SnO$_2$ (space group P42/mnm) with 2.08% of the Sn atoms replaced by Mo (5.7×10²⁰ cm⁻³), neutral dopants in a periodic supercell, undoped r2SCAN lattice parameters, without SOC | LAK on r2SCAN geometries (remark: not checked against measurements) | mean energy of the majority-spin Mo d level in the conduction band (above the valence band edge) 2.98 eV | bottom of the majority-spin Mo d level in the conduction band (above the valence band edge) 2.98 eV | top of the majority-spin Mo d level in the conduction band (above the valence band edge) 2.99 eV | filling of the majority-spin Mo d level in the conduction band 0.0 % | share on Mo of the majority-spin Mo d level in the conduction band 78 %
SnO$_2$ (P42/mnm) doped on the Sn site at an atomic ratio Mo/(Mo+Sn) of 6.25% (1.7×10²¹ cm⁻³), neutral dopants in a periodic supercell, undoped r2SCAN lattice parameters, without SOC | LAK on r2SCAN geometries (remark: not checked against measurements) | mean energy of the majority-spin Mo d level in the conduction band (above the valence band edge) 2.96 eV | bottom of the majority-spin Mo d level in the conduction band (above the valence band edge) 2.94 eV | top of the majority-spin Mo d level in the conduction band (above the valence band edge) 2.99 eV | filling of the majority-spin Mo d level in the conduction band 0.0 % | share on Mo of the majority-spin Mo d level in the conduction band 78 %
heavily molybdenum-doped β-Ga$_2$O$_3$ (C2/m) with dopants occupying 4.17% of the gallium sites (1.6×10²¹ atoms/cm³), periodic supercell, dopant charge state q = 0, site next to 6 O, undoped r2SCAN cell parameters, SOC not included | TASK on r2SCAN geometries (remark: not checked against measurements) | mean energy of the majority-spin Mo d level in the conduction band (above the valence band edge) 6.80 eV | bottom of the majority-spin Mo d level in the conduction band (above the valence band edge) 6.46 eV | top of the majority-spin Mo d level in the conduction band (above the valence band edge) 7.29 eV | filling of the majority-spin Mo d level in the conduction band 0.0 % | share on Mo of the majority-spin Mo d level in the conduction band 49 %